First-principles data

As_In in InPd3 [Pm-3m, No. 221] (1 of 8 replaced) was studied in AM05, where its N(E) within ~0.4 eV of EF equals 0.747 states/eV per atom. Within vdW-DF3-opt2, ordered W0.75Mo0.25 [P4/mmm, No. 123] is found to have a N(E) within ~0.4 eV of EF of 0.533 states/eV per atom. Within r2SCAN, O_N (site 3 of 8) in TaZr4Hf3N8 [P3m1, No. 156] (doped with 12.5% oxygen) is found to have a N(E) within ~0.4 eV of EF of 0.298 states/eV per atom. Within HSE03, In3Pd4MgBa2 [C222, No. 21] is found to have a N(E) within ~0.4 eV of EF of 0.466 states/eV per atom. Co_Ir in Ir2Ca3Ge4 [C2/m, No. 12] (1 of 8 replaced) was studied in PBEsol, where its N(E) within ~0.4 eV of EF equals 0.438 states/eV per atom. ScIr2Co [C2/m] was studied in PBEsol, where its N(E) within ~0.4 eV of EF equals 1.172 states/eV per atom, its degree of spin polarisation around EF equals -17.91 %, its Voigt–Reuss–Hill shear modulus equals 110.6 GPa, its aggregate Young's modulus Y (VRH) equals 286.9 GPa, its maximum local spin moment equals 0.533 μB and its Poisson's ratio (Voigt–Reuss–Hill average) equals 0.297. Cu4In2SnBi [Pmm2] was studied in PBEsol, where its N(E) within ~0.4 eV of EF equals 0.319 states/eV per atom, its Voigt–Reuss–Hill shear modulus equals 35.85 GPa, its aggregate Young's modulus Y (VRH) equals 94.63 GPa, its maximum zone-centre vibrational frequency of the computational cell equals 231.3 cm⁻¹, its mixing enthalpy with respect to Pmm2 Cu4Sn3Bi and Pmm2 Cu4In3Bi equals -15.38 meV per atom and its Poisson's ratio (Voigt–Reuss–Hill average) equals 0.320. C_O in InCu6O8 [Fm-3m, No. 225] (doped with 12.5% carbon) was studied in r2SCAN, where its N(E) within ~0.4 eV of EF equals 0.387 states/eV per atom.